DFT results

With r²SCAN, we obtain for La₂Rh₄P₃ (lanthanum rhodium phosphide) (I-4m2) a density of 8.05 g/cm³, a cohesive energy of 5.66 eV/atom and a states at Fermi level of 0.28 per eV per atom.
With r²SCAN, we obtain for U₂N₂Se (I4/mmm) a density of 10.72 g/cm³ and a cohesive energy of 6.38 eV/atom.
With r²SCAN, we obtain for Ta₂Se₃ (tantalum selenide) (P2₁/m) a formation energy of -0.85 eV per atom.
Calculations on CrOsO₄ (chromium osmium oxide) (Cmmm) with r2SCAN+U yield a formation energy of -1.70 eV per atom.
Calculations on LiSrAlSb2 (P2/m) with GGA-PBE yield a magnetic moment of 0.00 μB per atom.
With r2SCANh, we obtain for KLi₂NbO₄ (potassium lithium niobium oxide) (P3₁21) a formation energy of -2.53 eV per atom.
With GGA-PBE, we obtain for PtIrF8 (C2) a volume of 13.8 Å³ per atom.
With GGA-PBE, we obtain for Nb6Rh (Cmmm) a formation energy of -0.03 eV per atom.